Calculated properties

When the silicon vacancy on the (001)-oriented surface of C49-structured ZrSi2 with both Si and Zr in the terminating layer (without surface reconstruction) is calculated with RPBE (remark: the same calculation in r2SCAN missed its lab check on pure metals' adatoms; this ideal face wouldn't be stable in equilibrium), the diffusion barrier E_m along [100] is 0.88 eV, the activation energy Q for [100] diffusion, formation plus migration, at exact stoichiometry and 300 °C is 1.72 eV and the diffusion barrier along [100] measured from the lowest-energy metastable state on the pathway is 0.57 eV.
We ran r2SCAN on V(Al)-mediated Ge(Al) diffusion in θ-Al2O3 [C2/m, No. 12] (path: the lowest for long-range travel along one line, charge -2) (remark: not checked against measurements) and found that its E_m is 3.00 eV, its migration volume (positive if pressure raises the barrier) is -1.8 Å3, its dE_m/dε for in-plane biaxial strain, (001) plane (ε > 0 in tension) is -27 meV/% and its strain derivative of the migration barrier for uniaxial stress along [100] (tensile strain positive) is 76 meV/%.
We ran HSE06 on V(Si)-mediated N(Si) diffusion in beta-CSi (path: the lowest for long-range travel, charge -1) (remark: not checked against measurements) and found that its E_m is 6.16 eV.
We ran r2SCAN on a silicon vacancy in Pd2Si [P-62m, No. 189] (remark: this method missed its lab check on diffusion in compounds; a lower path may exist; the crystal distorts easily, so it may depend on the cell) and found that its activation energy for migration within the ab plane is 2.11 eV and its activation energy for diffusion in the basal plane (formation + migration), stoichiometric crystal at 300 °C is 3.56 eV.
We ran optB86b-vdW on r²SCAN geometries on Ru(i) migration in N3Nb4 [I4/mmm, No. 139] (remark: not checked against measurements) and found that its activation energy for migration in three dimensions is 3.53 eV and its solution energy at the highest saddle point, relative to bulk Ru is 8.62 eV.
We ran RPBE on Cu migration by the vacancy mechanism in Cu [Fm-3m] (path: a nearest-neighbour hop) and found that its E_m is 0.69 eV.
We ran r2SCAN on Si migration by the interstitial mechanism in wurtzite ZnO [P63mc] (path: the lowest for long-range travel within one plane, charge +4) (remark: not checked against measurements) and found that its E_m is 2.55 eV.
When the Si adatom on Si-terminated W5Si3-type W5Si3(101) (surface atoms displaced to the lowest-energy structure found in the as-cut cell) is calculated with PBEsol (remark: the same calculation in r2SCAN missed its lab check on pure metals' adatoms; a lower form of the defect may exist), the diffusion barrier E_m along [-1-11] is 1.27 eV and the activation energy Q for [-1-11] diffusion, formation plus migration, at exact stoichiometry and 300 °C is 1.56 eV.
When vacancy-mediated migration of aluminum in RuTi [Pm-3m, No. 221] (substituting for Ti, as a complex with a vacant Ti site) is calculated with PBEsol on r²SCAN geometries (remark: not checked against measurements; an upper bound; activation energies built on it missed their lab check), the activation energy for migration in three dimensions is 2.71 eV and the peak energy of the highest impurity–vacancy exchange step, measured from the most strongly bound impurity–vacancy pair is 2.34 eV.
We ran PBEsol on Mn migration by the interstitial mechanism in HfO2 [Pca21] (path: the lowest for long-range travel along one line, charge +3) (remark: depends on the cell's size; not checked against measurements) and found that its E_m is 2.43 eV and its migration volume (positive if pressure raises the barrier) is 7.0 Å3.
When diffusion of the pair of substitutional Cu and a vacancy on N sites along the Σ5 (310)[001] symmetric tilt grain boundary in rock-salt TiN is calculated with RPBE (remark: not checked against measurements), the diffusion barrier along [001] is 4.31 eV, the diffusion barrier along [1-30] is 3.33 eV, the minimum migration barrier over directions, relative to the bulk value is 0.77 eV and the migration barrier in the easiest direction minus the bulk's, plus the segregation energy is -3.34 eV.
We ran RPBE on diffusion of the Si vacancy along the coincidence interface of C54 TiSi2(001) with Ti-terminated TiN(111) (surface unit cell ratio 7:19, rotation angle 4.2°, TiN strain -3.1% and -3.6%, axis convention a < b < c) (remark: the same calculation in r2SCAN missed its lab check; an idealized interface; the host has moments that may be an artifact; not relaxed in its magnetic state; the interface was relaxed in a higher electronic state) and found that its diffusion barrier along [110] is 1.02 eV, its E_m in the plane, perpendicular to [110] is 1.02 eV, its minimum migration barrier over directions, relative to the bulk value is 0.62 eV and its migration barrier in the easiest direction minus the bulk's, plus the segregation energy is -0.98 eV.